According to LDA, BaPbHf2O6 (space group P4/mmm, #123) (sheared by +4.5% between the [110] and [001] axes) (remark: doubtful) has a reciprocal of the direction-averaged inverse hole effective mass of 1.481 m_e.

At the LDA level, PbSiGe2 (space group P-4m2, #115) (remark: doubtful) shows a near-Fermi-level density of states (DOS, window half-width ≈ 0.2 eV) of 0.047 states/eV per atom.

At the GGA-PBEsol level, TiTa2NbAl8 (space group Imm2, #44) shows a crystal density of 6.304 g/cm³, an average nearest-neighbor distance of 2.706 Å, an a-axis lattice constant of 3.919 Å, a unit cell dimension b of 3.936 Å, a cell length c of 24.54 Å and a ⟨d⟩ from the Nb site to its 12 NNs of 2.848 Å.

At the GW (G₀W₀@PBE) level, sphalerite (zinc sulfide) shows a theoretical band gap of 3.33 eV. When ZnS (F-43m) is measured, the band gap is 3.67 eV (zinc-blende, 298 K, direct, optical absorption).

According to GGA-PBE, MgZn2PSb (space group P4mm) has a formation energy of -0.08 eV/atom.

At the GGA-PBEsol level, GaAlB2N4 (space group Cm, #8) (Cm configuration, 46% heteroatomic pairs) shows an energy relative to the Cm ordering with 54% unlike pairs of 50.55 meV atom⁻¹.

At the GW (G₀W₀@PBEsol) level, LaAl2ScO6 (space group P3m1, #156) shows a theoretical E_g^dir of 4.433 eV.

According to PET-OMAD-S (machine-learned potential), SnGeTe2 (space group P4/mmm, #123) has an average volume per atom of 28.4 A^3/atom.

At the rSCAN level, V2TaNbO8 (space group Immm) shows a theoretical band gap of 0.00 eV.

At the MACE-MPA-0 (machine-learned potential) level, GaAlO3 (space group R3c, #161) shows an energy relative to the R3 phase of -4.99 meV atom⁻¹.

At the GGA-PBEsol level, Ba2TiOF6 (space group Cc, #9) (-1.5% strain applied along the [010] axis) shows an elastic strain energy of 0.670 meV atom⁻¹ and a longitudinal stress in uniaxial tension (+) or compression (−) of -0.923 GPa.

According to GGA-PBEsol, Ta3NbO10 (space group Pm) (-1.2% biaxial strain in the (001) plane) has an a-axis lattice constant of 6.705 Å, a unit cell dimension b of 3.815 Å, a cell length c of 7.711 Å, a crystal density of 6.912 g/cm³, an average nearest-neighbor distance of 1.915 Å and a min. O–1NN distance of 1.857 Å.

According to GGA-PBE, face-centered cubic cobalt (ferromagnetic (001) planes stacked antiferromagnetically) (remark: doubtful: it includes the strain energy of another functional's geometry) has a total energy with respect to the ferromagnetically initialised solution of 286.3 meV per Co atom.

According to r2SCAN+rVV10, ScBN2 (space group Pmm2) (on the lattice of GaBN2) has an average nearest-neighbor distance of 1.521 Å and a ⟨d⟩ from the Sc site to its 3 NNs of 1.862 Å.

At the CHGNet 0.3.0 (machine-learned potential) level, silicon-I shows a B_0 of 71 GPa. Experiment gives Si (Fd-3m) a bulk modulus of 99 GPa (diamond).

According to GGA-PBE, Rb4Au7Sn2 (space group R-3m, #166) ((11-20) biaxial strain, ε = +2.25%) has a near-Fermi-level density of states (DOS, window half-width ≈ 0.4 eV) of 0.264 states/eV per atom, an elastic strain energy of 4.420 meV atom⁻¹ and an average of the two in-plane principal stresses (tension taken as positive) of 0.954 GPa.

According to GGA-PBE, W2NbCN2 (space group Cm, #8) (Cm configuration, 56% heteroatomic pairs) has a near-Fermi-level density of states (DOS, window half-width ≈ 0.4 eV) of 0.385 states/eV per atom and a configurational energy (Pm ordering taken as zero) of 1.676 meV atom⁻¹.

According to LDA, Pb2TiSnO6 (space group Pmm2) has a reciprocal of the direction-averaged inverse hole effective mass of 0.531 m_e.

At the GGA-PBE level, VP (space group Fm-3m) (remark: doubtful; without LO-TO splitting) shows a highest optical phonon frequency at Γ of 319 cm⁻¹.

At the MS2 level, Sr2ZrTiO6 (space group Pmm2, #25) shows a theoretical E_g^dir of 3.208 eV.

According to GGA-PBE, Ti3Nb2N5 (space group R-3m, #166) has an a-axis lattice constant of 3.041 Å, a cell length c of 37.76 Å, a crystal density of 6.582 g/cm³ and an average nearest-neighbor distance of 2.149 Å.

At the LDA level, MgZnSe2 (space group R-3m, #166) shows an average volume per atom of 19.1 A^3/atom.

According to GGA-PBE, KMgBi (space group P4/nmm, #129) (sheared by +0.75% between the [100] and [001] axes) has an elastic strain energy of 0.054 meV atom⁻¹ and a τ_shear of 0.074 GPa.

At the GLLB-SC level, BaTiSe2H2 (space group Pmm2, #25) shows a reciprocal of the direction-averaged inverse hole effective mass of 0.421 m_e.

According to HSE03, Ge2Au2Te5 (space group P-3m1, #164) has a theoretical band gap of 0.00 eV.

At the rev-vdW-DF2 level, MoSnTe4 (space group P3m1, #156) shows an average volume per atom of 29.7 A^3/atom.

At the HSE06@PBE level, Cd2Zn8S8TeSe (space group Pm, #6) (-1.5% strain applied along the [100] axis) shows a theoretical E_g^dir of 1.630 eV.

According to EAM (force field), CoNiCu (space group I4mm, #107) (+0.5% strain applied along the [110] axis) has an average volume per atom of 11.3 A^3/atom.

According to AM05, CdPbP2 (space group R3m, #160) has a theoretical band gap of 0.00 eV.

According to GGA-PBEsol, BaSnHf2O6 (space group Pmm2, #25) (+1.6% biaxial strain parallel to (001), zero out-of-plane strain) (remark: doubtful) has a reciprocal of the direction-averaged inverse hole effective mass of 2.458 m_e.

At the vdW-DF-C09 level, Ni2GeO4F2 (space group Pnma, #62) shows a theoretical band gap of 0.00 eV.

At the GFN1-xTB (tight binding) level, moissanite-6H (silicon carbide) (P63mc before relaxation) shows an energy relative to the R3m phase of -0.85 meV atom⁻¹.